Simulation summary

Formula & Space group & Functional & Remark & Result & lab value \\
\hline
Mo$_{2}$BC & Cmcm, No. 63 & r2SCAN & - & formation enthalpy -0.28 eV per atom & - \\
CaB4 & P4/mbm & r2SCAN & - & formation enthalpy -0.47 eV per atom & - \\
Ca2Ta2O6F & Fd-3m & r2SCAN & - & formation enthalpy -3.31 eV per atom & - \\
Mn$_{2}$CuO$_{6}$ & P-31m, No. 162 & r2SCAN+U+rVV10 & - & shear modulus of elasticity 79 GPa; Young's modulus 205 GPa & - \\
NdSb & P4/mmm & r2SCAN+rVV10 & - & formation enthalpy -1.12 eV per atom & NdSb (NaCl type, Fm-3m): formation enthalpy = -58.8 kcal/mol \\
HfVF6 & Fm-3m & r2SCAN+U & - & formation enthalpy -3.68 eV per atom & - \\
Ni$_{6}$La$_{12}$Ca & Im-3, No. 204 & r2SCAN & - & formation enthalpy -0.18 eV per atom & - \\
InNaS$_{2}$ & R-3m, No. 166 & the RPA on a second structure type (on r2SCAN's orbitals) & - & relative RPA total energy of the chalcopyrite-type structure 54 meV/atom; absolute energy difference with respect to the chalcopyrite polymorph in the random-phase approximation 54 meV/atom & - \\
AlSI & P2$_{1}$/c, No. 14 & derived from diffusion Monte Carlo on cohesion (with LDA's fixed nodes) and from the RPA on formation and cohesion (on r2SCAN's orbitals) & - & RPA underestimation of the cohesive energy 0.18 eV per atom & - \\
CrBaN$_{2}$ & Cmce, No. 64 & r2SCAN+DMFT at 600 K, paramagnetic & - & DMFT mass enhancement 1.26; DMFT Sommerfeld coefficient per mole of formula units 1.8 mJ/(mol K²); equal-time local moment from DMFT 1.789 μ_B; DMFT persistent local moment 0.21 μ_B; DMFT gap in the paramagnetic phase 0.0 eV & - \\
TiMnSm$_{2}$O$_{6}$ & P2$_{1}$/c, No. 14 & r2SCAN & 4f moments left out & net spin moment 0.00 Bohr magnetons per atom & - \\
V$_{4}$Ni$_{2}$O$_{9}$ & Cc, No. 9 & r2SCAN+U & the magnetic order is undecided & maximum on-site magnetic moment 1.65 μ_B; magnetisation μ$_{0M}$ 0.16 T; min(E$_{non}$-FM) − E$_{FM}$ -22 meV per magnetic atom & - \\
(001)-oriented CrB-type NbB surface & Cmcm, No. 63 & r2SCAN & - & E$_{surf}$ 3.32 J/m² & - \\
ScSbTe$_{3}$ & Pnma, No. 62 & G0W0 with spin-orbit coupling & - & calculated E$_{gap}$ 1.12 eV & - \\
(101)-oriented Zn$_{2}$Si$_{2}$AsP$_{3}$ surface & C2, No. 5 & r2SCAN+rVV10 & - & E$_{surf}$ 1.10 J/m² & - \\
V$_{3}$Se$_{4}$ & C2/m, No. 12 & r2SCAN & - & calculated E$_{gap}$ 0.00 eV & - \\
K3LiPb4 & Cmcm & HSE06 & - & calculated E$_{gap}$ 0.33 eV & - \\
Rh$_{3}$Fe & P-6m2, No. 187 & r2SCAN & - & shear modulus of elasticity 98 GPa; Young's modulus 258 GPa & - \\
Mg$_{2}$Rb$_{2}$S$_{3}$ & C2/m, No. 12 & r2SCAN+rVV10 & - & calculated E$_{gap}$ 2.83 eV & - \\
Ta$_{4}$Ra$_{4}$O$_{11}$ & P4/mmm, No. 123 & r2SCAN & - & shear modulus of elasticity 93 GPa; Young's modulus 236 GPa & - \\
MoV$_{3}$O$_{6}$ & R3, No. 146 & r2SCAN+U, by a search for non-collinear orders & - & net moment μ$_{net}$ with unconstrained spin directions 0.00 μB per formula unit & - \\
(210)-oriented IrScO$_{4}$ surface & P2$_{1}$/c, No. 14 & r2SCAN & - & E$_{surf}$ 1.44 J/m² & - \\
Sr$_{2}$P$_{2}$S$_{6}$ & P2$_{1}$/c, No. 14 & r2SCAN+rVV10 & - & D$_{calc}$ 3.02 g/cm³; signed distance to the hull of all other phases (positive above) -74 meV/atom; E$_{coh}$ 4.27 eV per atom & - \\
(110)-oriented Sb$_{6}$O$_{13}$ surface & Cm, No. 8 & r2SCAN+rVV10 & may be polar & E$_{surf}$ 1.14 J/m² & - \\
RhSbS & P2$_{1}$3, No. 198 & r2SCAN+rVV10 & - & incompressibility 137 GPa & - \\
Cr$_{3}$GaMg$_{2}$S$_{8}$ & R-3m, No. 166 & HSE06 & - & calculated E$_{gap}$ 2.38 eV & - \\
Ni$_{5}$Fe$_{4}$ & I4/mmm, No. 139 & r2SCAN & - & D$_{calc}$ 8.53 g/cm³; signed distance to the hull of all other phases (positive above) 30 meV/atom; E$_{coh}$ 4.74 eV per atom; Fermi-level density of states 0.98 per eV per atom & - \\
Al$_{2}$Ca$_{3}$Ge$_{2}$ & Immm, No. 71 & r2SCAN & - & cell volume per atom 24.8 Å^3/atom & - \\
RuMg$_{6}$O$_{8}$ & Fm-3m, No. 225 & HSE06 & - & calculated E$_{gap}$ 2.03 eV & - \\
HAsO$_{3}$ & P-1, No. 2 & r2SCAN+rVV10 & - & shear modulus of elasticity 23 GPa; Young's modulus 57 GPa & - \\
CrS2 & P-3m1 & r2SCAN+rVV10 & - & formation enthalpy -0.76 eV per atom & - \\
(11-23)-oriented Al$_{3}$Ta$_{2}$Hf$_{2}$ surface & P6/mmm, No. 191 & r2SCAN & - & workfunction 3.95 eV & - \\